{"compound": "gaseous InMeI2", "system": "name: diiodo(methyl)indium", "method": "ωB97M-V//ωB97X-D3(BJ)", "E(cation, optimized) − E(cation, neutral geometry) [eV]": -0.66, "E(anion//anion) − E(anion//neutral) [eV]": -1.40}
{"compound": "gaseous GaCl(OH)2", "system": "name: chlorodihydroxogallium", "method": "ωB97M-V//ωB97X-D3(BJ)", "E(cation, optimized) − E(cation, neutral geometry) [eV]": -0.82}
{"compound": "gaseous Hf(NMe2)2(OH)", "system": "name: bis(dimethylamido)(hydroxo)hafnium", "method": "ωB97M-V//ωB97X-D3(BJ)", "E(cation, optimized) − E(cation, neutral geometry) [eV]": -0.25, "E(anion//anion) − E(anion//neutral) [eV]": -0.11}
{"compound": "gaseous PH(NHMe)2", "system": "name: bis(methylamino)phosphine", "method": "ωB97M-V//ωB97X-D3(BJ)", "E(cation, optimized) − E(cation, neutral geometry) [eV]": -1.02}
{"compound": "gaseous Ni(PMe3)", "system": "name: (trimethylphosphine)nickel", "method": "ωB97M-V//ωB97X-D3(BJ)", "remark": "a ground state's spin is unsure", "E(cation, optimized) − E(cation, neutral geometry) [eV]": -0.16}
{"compound": "gaseous RuCl(OH)", "system": "name: chloro(hydroxo)ruthenium", "method": "ωB97M-V//ωB97X-D3(BJ)", "E(cation, optimized) − E(cation, neutral geometry) [eV]": -0.63, "E(anion//anion) − E(anion//neutral) [eV]": -0.12}
{"compound": "gaseous CN", "system": "name: cyano radical", "method": "ωB97M-V//ωB97X-D3(BJ)", "E(cation, optimized) − E(cation, neutral geometry) [eV]": -0.19, "E(anion//anion) − E(anion//neutral) [eV]": 0.00}
{"compound": "gaseous Ga(MeCp)Me", "system": "name: methyl(methylcyclopentadienyl)gallium", "method": "ωB97M-V//ωB97X-D3(BJ)", "E(cation, optimized) − E(cation, neutral geometry) [eV]": -1.59, "anion energy at the rearranged equilibrium geometry minus that at the neutral geometry [eV]": -0.80}
{"compound": "gaseous HCOF", "system": "name: formyl fluoride", "method": "ωB97M-V//ωB97X-D3(BJ)", "E(cation, optimized) − E(cation, neutral geometry) [eV]": -0.34}
{"compound": "gaseous SnCl2(NH2)2", "system": "name: diamidodichlorotin", "method": "ωB97M-V//ωB97X-D3(BJ)", "E(cation, optimized) − E(cation, neutral geometry) [eV]": -1.02, "E(anion//anion) − E(anion//neutral) [eV]": -1.50}
{"compound": "gaseous AlH(OMe)", "system": "name: hydrido(methoxo)aluminium", "method": "ωB97M-V//ωB97X-D3(BJ)", "E(cation, optimized) − E(cation, neutral geometry) [eV]": -0.94, "E(anion//anion) − E(anion//neutral) [eV]": -0.36}
{"compound": "gaseous BMe(AsH3)", "system": "name: (arsine)(methyl)boron", "method": "ωB97M-V//ωB97X-D3(BJ)", "remark": "a ground state's spin is unsure", "E(cation, optimized) − E(cation, neutral geometry) [eV]": -1.36}
{"compound": "gaseous Re(OH)3", "system": "name: trihydroxorhenium", "method": "ωB97M-V//ωB97X-D3(BJ)", "remark": "a ground state's spin is unsure", "E(cation, optimized) − E(cation, neutral geometry) [eV]": -0.22}
{"compound": "gaseous Ir(OAc)3", "system": "name: tris(acetato)iridium", "method": "ωB97M-V//ωB97X-D3(BJ)", "E(cation, optimized) − E(cation, neutral geometry) [eV]": -0.22}
{"compound": "gaseous Se(NEtMe)(OH)", "system": "name: (ethylmethylamido)(hydroxo)selenium", "method": "ωB97M-V//ωB97X-D3(BJ)", "remark": "the ion is at best metastable", "E(cation, optimized) − E(cation, neutral geometry) [eV]": -0.88}
{"compound": "gaseous ZnMe(StBu)", "system": "name: (tert-butanethiolato)(methyl)zinc", "method": "ωB97M-V//ωB97X-D3(BJ)", "E(cation, optimized) − E(cation, neutral geometry) [eV]": -0.14}
{"compound": "gaseous MoOFCl", "system": "name: chlorofluorooxomolybdenum", "method": "ωB97M-V//ωB97X-D3(BJ)", "E(cation, optimized) − E(cation, neutral geometry) [eV]": -0.40, "E(anion//anion) − E(anion//neutral) [eV]": -0.10}
{"compound": "gaseous CH2C≡CH", "system": "name: propargyl radical", "method": "ωB97M-V//ωB97X-D3(BJ)", "E(cation, optimized) − E(cation, neutral geometry) [eV]": -0.03, "E(anion//anion) − E(anion//neutral) [eV]": -0.24}
{"compound": "gaseous nPrNH2", "system": "name: propylamine", "method": "ωB97M-V//ωB97X-D3(BJ)", "E(cation, optimized) − E(cation, neutral geometry) [eV]": -0.68}
{"compound": "gaseous TaCl4(OAc)", "system": "name: (acetato)tetrachlorotantalum", "method": "ωB97M-V//ωB97X-D3(BJ)", "E(cation, optimized) − E(cation, neutral geometry) [eV]": -1.10, "E(anion//anion) − E(anion//neutral) [eV]": -0.29}
{"compound": "gaseous TiCl4", "system": "name: titanium tetrachloride", "method": "ωB97M-V//ωB97X-D3(BJ)", "E(cation, optimized) − E(cation, neutral geometry) [eV]": -0.53, "E(anion//anion) − E(anion//neutral) [eV]": -0.57}
{"compound": "gaseous Al(allyl)3", "system": "name: tris(allyl)aluminium", "method": "ωB97M-V//ωB97X-D3(BJ)", "cation energy change on optimisation from the neutral molecule's geometry (cation isomerises) [eV]": -0.62}
{"compound": "gaseous SiMeI2", "system": "name: diiodo(methyl)silicon", "method": "ωB97M-V//ωB97X-D3(BJ)", "E(cation, optimized) − E(cation, neutral geometry) [eV]": -0.95, "E(anion//anion) − E(anion//neutral) [eV]": -0.92}
{"compound": "gaseous PtF", "system": "name: platinum monofluoride", "method": "ωB97M-V//ωB97X-D3(BJ)", "remark": "a ground state's spin is unsure", "E(cation, optimized) − E(cation, neutral geometry) [eV]": -0.10}
{"compound": "gaseous pyrazole", "method": "ωB97M-V//ωB97X-D3(BJ)", "E(cation, optimized) − E(cation, neutral geometry) [eV]": -0.26}
{"compound": "gaseous GeF(OH)", "system": "name: fluoro(hydroxo)germanium", "method": "ωB97M-V//ωB97X-D3(BJ)", "E(cation, optimized) − E(cation, neutral geometry) [eV]": -0.55, "E(anion//anion) − E(anion//neutral) [eV]": -0.19}
{"compound": "gaseous WO2H2", "system": "name: dihydridodioxotungsten", "method": "ωB97M-V//ωB97X-D3(BJ)", "E(cation, optimized) − E(cation, neutral geometry) [eV]": -0.15, "E(anion//anion) − E(anion//neutral) [eV]": -0.37}
{"compound": "gaseous BH2(SMe)", "system": "name: (methanethiolato)borane", "method": "ωB97M-V//ωB97X-D3(BJ)", "E(cation, optimized) − E(cation, neutral geometry) [eV]": -0.38}
{"compound": "gaseous BF3(NH3)", "system": "name: amminetrifluoroboron", "method": "ωB97M-V//ωB97X-D3(BJ)", "change in cation energy upon optimization from the neutral structure to loosely bound fragments [eV]": -2.40}
{"compound": "gaseous Ru(O2CH)", "system": "name: (formato)ruthenium", "method": "ωB97M-V//ωB97X-D3(BJ)", "E(cation, optimized) − E(cation, neutral geometry) [eV]": -0.47}
{"compound": "gaseous InHFCl", "system": "name: chlorofluorohydridoindium", "method": "ωB97M-V//ωB97X-D3(BJ)", "E(cation, optimized) − E(cation, neutral geometry) [eV]": -0.71, "E(anion//anion) − E(anion//neutral) [eV]": -1.32}
{"compound": "gaseous TiF4(thf)", "system": "name: tetrafluoro(tetrahydrofuran)titanium", "method": "ωB97M-V//ωB97X-D3(BJ)", "change in cation energy upon optimization from the neutral structure to loosely bound fragments [eV]": -1.29, "E(anion//anion) − E(anion//neutral) [eV]": -0.99}